Computed values

compound	space group	system	functional	result
SiN	No. 58	-	SCAN	median energy of optical excitations 8.399 eV
Nb4GeC2Sb	No. 187	(11-20)-oriented surface, 8.2 Å film	GGA-PBEsol	density of electronic states g(E) within roughly 0.2 eV on either side of the Fermi level 0.680 states/eV per atom
Ti6CuTe2	-	(10-10) film, about 12 Å thick (on the ordered crystal's own axes), with Zr for the outermost Ti	r²SCAN	density of electronic states g(E) within roughly 0.2 eV on either side of the Fermi level 0.722 states/eV per atom; spin polarization near the Fermi level 15.59 %; highest spin moment of any atom 0.719 μB
rhombohedral BaBiO3	-	-	r²SCAN	enthalpy of formation -1.99 eV per atom
BaPdGe2	No. 166	-	MACE-MPA-0 (machine-learned potential)	enthalpy of formation -0.62 eV per atom
PdTeI2	-	sheet	TASK	VBM depth below vacuum 5.99 eV
CoNi4Cu3	No. 1	-	GGA-PBEsol	volume 10.7 Å³ per atom
spinel Sc2ZnO4	-	Ga incorporated on the Sc sublattice (Ga_Sc), 1 in 8	HSE	calculated maximum bandgap in the neighbourhood of the Fermi energy 4.974 eV; calculated gap between the highest occupied and lowest unoccupied levels 4.974 eV
GaO	Imm2	(110) surface, 8.6 Å film	r²SCAN	E_vac − EF 5.23 eV
InGaAl4Sb6	No. 6	neutral Al antisite on the In site (Al_In), 48-atom cell	evGW0@r²SCAN	calculated maximum bandgap in the neighbourhood of the Fermi energy 1.493 eV; calculated gap between the highest occupied and lowest unoccupied levels 1.493 eV
AuCu2Zn	No. 139	-	HSE	density of electronic states g(E) within roughly 0.4 eV on either side of the Fermi level 0.240 states/eV per atom
AgCuAl2Te4	I-4	S substituting for Te, 1 in 16	r²SCAN	cell length a 6.152 Å; c 11.98 Å; ⟨d⟩ from the doped site to its 4 NNs 2.396 Å; per-atom volume change ΔV/V0 -2.289 %